crystal & case & method & remark & average initial-state chemical shift in In 1s binding energy for the 7 sites that are 5-fold coordinated by oxygen, referenced to the mean over all indium sites [eV] & average initial-state chemical shift in In 1s binding energy for the 9 sites that are 6-fold coordinated by oxygen, referenced to the mean over all indium sites [eV] \\
\hline
amorphous In-Zn mixed oxide with a molar In-to-Zn ratio of 1:3 & 18 In atoms, defect-free, melt-quenched sample 5 & r²SCAN & not checked against measurements; a learned potential made the glass & -0.01 & -0.06 \\